{"formula": "La₄Pt", "sg": "I4/m", "case": "Ag_{Pt} center, sublattice concentration 1/5", "xc": "SOGGA", "DOS near EF (about ±0.4 eV) [states/eV per atom]": 1.248}